Simulation summary

- Zr2PtS6 (P-3m1): HSE06+D3(BJ) average electron effective mass 0.56 m_0
- SeO2Cl2 (Fdd2), at 4 GPa: HSE06+D3 average electron effective mass 0.63 m_0
- C28H24N2O4S4 (P-1, no. 2), at 1 GPa: r²SCAN+rVV10 average electron effective mass 1.83 m_0
- Ba2Mg2PBiO (Cm): LDA average electron effective mass 0.28 m_0
- Ac2 I2 Si1 (P-3m1, no. 164): LDA (remark: doubtful: the gap is so narrow that the bands may be inverted) average electron effective mass 0.25 m_0
- O4 Rb3 Re1 (Imm2, no. 44): HSEsol average electron effective mass 1.89 m_0
- Pb1 Te6 Zn5 (P3m1, no. 156): r2SCAN average electron effective mass 0.68 m_0
- Li5 O5 Sb1 (C2/m, no. 12), on the lattice of Li5BiO5: r2SCAN average electron effective mass 0.55 m_0
- Ga2 In5 N8 Sc1 (P3m1, no. 156): PBEsol average electron effective mass 0.08 m_0
- F6 Ga1 K2 Li1 (Fm-3m, no. 225), at 10 GPa: PBEsol average electron effective mass 0.71 m_0
- ordered MgSe0.125Te0.875 (Pmm2, no. 25), +1.5% uniaxial strain along [010]: mTASK average electron effective mass 0.36 m_0
- strontium metaniobate (SrNb2O6) (P-31m, no. 162), -1.6% biaxial strain in the (0001) plane: r2SCAN average electron effective mass 1.51 m_0
- titanium orthosilicate (TiSiO4) (I41/a, no. 88), +4.5% uniaxial strain along [110], other dimensions held: revTPSS (remark: doubtful) average electron effective mass 3.69 m_0
- MgSe (R3m): PBEsol average electron effective mass 0.19 m_0
- Hf1 S4 Se6 Sn4 (P3m1, no. 156): r²SCAN+D3(BJ) average electron effective mass 0.45 m_0
- In6 O12 W1 (R-3, no. 148), +2.4% uniaxial strain along [0001]: r2SCAN average electron effective mass 0.26 m_0
- thortveitite-type Mg2As2O7 (C2/m): LDA average electron effective mass 0.40 m_0
- Al1 Ir1 Mg1 Zr1 (F-43m, no. 216): rSCAN average electron effective mass 1.25 m_0
- K5HCl4 (R-3m): r2SCAN average electron effective mass 0.47 m_0
- CsInZnSe2 (Cmme): HSE06 (remark: doubtful) average electron effective mass 0.12 m_0
- zircon-type lanthanum orthovanadate, -2% uniaxial strain along [100]: TPSS average electron effective mass 1.22 m_0
- C2H6Hg2O6S2 (C2/c, no. 15), at 3 GPa: rVV10 average electron effective mass 0.63 m_0
- Cu1 Ga2 Li1 Te4 (I-42m, no. 121): r2SCAN (remark: doubtful) average electron effective mass 0.18 m_0
- Li2 Mg1 N2 Zn1 (R3m, no. 160): r2SCAN average electron effective mass 0.22 m_0
- Mg2 O3 Zn1 (I4/mmm, no. 139): mBJ average electron effective mass 0.39 m_0
- Cd1 K1 Li1 S2 (C2/m, no. 12): LMBJ average electron effective mass 0.44 m_0
- GaNbO4 (P1), P1 order with 65% unlike pairs: PBEsol (remark: doubtful: it relaxed to a cell whose proportions differ from the given one's by over 8%) average electron effective mass 2.90 m_0
- SrSn2NiF8 (P2/m), on the lattice of SrCo2NiF8: HSE06 average electron effective mass 0.61 m_0
- Ag2 Mg1 Si1 Te4 (I-42m, no. 121), -1% uniaxial strain along [110]: PBEsol average electron effective mass 0.09 m_0
- KNaTa2O6 (Amm2): PBEsol (remark: doubtful) average electron effective mass 0.39 m_0
- O1 Po1 Sr2 (P4/nmm, no. 129): PBEsol average electron effective mass 0.31 m_0
- H6 Pd1 Sr1 (R-3m, no. 166): r2SCAN average electron effective mass 0.37 m_0